amorphous In45Sn34Ga21 oxide | r2SCAN with HSE06's shift (remark: a learned potential made the glass) | refractive index at 633 nm: 2.070
amorphous Zn₂₇.₉Ga₆.₁Si₆.₁Sn₃.₅O₅₆.₃ | DFT-r2SCAN (remark: a learned potential made the glass) | static relative permittivity ε<sub>r</sub>: 11.1
amorphous GaSnAlZnO<sub>x</sub> (Ga:Sn:Al:Zn = 26:26:24:24) | r2SCAN+rVV10 (remark: a learned potential made the glass) | density: 5.378 g/cm^3 | E-modulus: 124 GPa | average cation coordination number: 4.87 | avg. bond length: 1.952 Å | formation energy per atom (E<sub>form</sub>): -2.14 eV per atom
amorphous As–Se (24 at.% As and 76 at.% Se) | r2SCAN with HSE06's shift (remark: a learned potential made the glass; this method failed a lab check: Tauc gap, between like materials) | calculated optical band gap (Tauc): 1.50 eV
amorphous In-Ga-Sn-O (cation ratio In:Ga:Sn = 38:35:27) | r2SCAN with HSE06's shift (remark: a learned potential made the glass) | refractive index at 633 nm: 2.034
amorphous Ga–Si–As–Se (11 at.% Ga, 11.5 at.% Si, 24 at.% As and 53.5 at.% Se) | a learned potential | density: 4.039 g/cm^3 | atomic number density: 34.20 atoms/nm³ | average CN: 2.774
amorphous SnMgZnHfO<sub>x</sub> (Sn:Mg:Zn:Hf = 61:18:14:7) | r2SCAN+rVV10 (remark: a learned potential made the glass) | density: 6.365 g/cm^3 | E-modulus: 128 GPa | average cation coordination number: 5.58 | avg. bond length: 2.062 Å | formation energy per atom (E<sub>form</sub>): -2.05 eV per atom
amorphous Si:H (27 at.% H, 2.090 g/cc) | r2SCAN with HSE06's shift (remark: a learned potential made the glass; this method failed a lab check: refractive index) | refractive index at 633 nm: 3.793
amorphous SiAlSrO<sub>x</sub> (Si:Al:Sr = 85:9:6) | r2SCAN with HSE06's shift (remark: a learned potential made the glass) | calculated optical band gap (Tauc): 7.13 eV | refractive index at 633 nm: 1.496
amorphous InSiO<sub>x</sub> (In:Si = 95:5) | DFT-r2SCAN (remark: a learned potential made the glass) | static relative permittivity ε<sub>r</sub>: 14.8
amorphous Ta84Nb16 oxide | r2SCAN with HSE06's shift (remark: a learned potential made the glass) | calculated optical band gap (Tauc): 4.51 eV | refractive index at 633 nm: 2.136
amorphous Ti51W22Si15Nb12 oxide | r2SCAN+rVV10 (remark: a learned potential made the glass) | density: 4.459 g/cm^3 | E-modulus: 83.0 GPa | average cation coordination number: 5.14 | avg. bond length: 1.863 Å | formation energy per atom (E<sub>form</sub>): -2.89 eV per atom